DFT results

Calculations on ordered Sn₁.₅Si₃.₅C [Cm] with LAK yield a DOS within ~0.4 eV of E_F of 0.214 states/eV per atom.
Calculations on the (11-20) surface of In3Al2AsSb4 [R3m] (4.4 Å film) with PBE+D3(BJ) (remark: doubtful: it includes the strain energy of another functional's geometry) yield a surface energy γ of 0.49 J/m².
With MACE-MPA-0 (machine-learned potential), we obtain for a (110) slab of RuFe₂Ni [P4/mmm] (6.3 Å film) a surface energy γ of 2.03 J/m².
With r²SCAN+rVV10, we obtain for a neutral Ag vacancy in AgNO2 [Imm2] (32-atom cell, from the pure elements) (remark: doubtful: it includes the strain energy of another functional's geometry) a formation energy E_f of 1.09 eV.
Calculations on silicon(IV) selenide (SiSe₂) [Ibam] with HSE06@PBE yield a calculated bandgap of 2.36 eV. When SiSe2 (phase not stated) is measured, the band gap is 2.4 eV.
With PBE, we obtain for a (0001) slab of Pt₂Si₃ [P6₃/mmc] (12.0 Å film) (remark: doubtful: it includes the strain energy of another functional's geometry) a surface energy γ of 1.11 J/m².
With PET-OMAD-S (machine-learned potential), we obtain for InGa₃NAs₃ [Pmm2] an atomic volume of 20.6 Å3/atom.
With PBEsol, we obtain for S substituting for Cl in a sheet of YCl (12.5% S) a vertical height h between the lowest and highest atoms of 6.222 Å, an average of the 3 shortest interatomic distances from the doping site of 2.589 Å and a per-atom area change ΔA/A_0 of 4.907 %.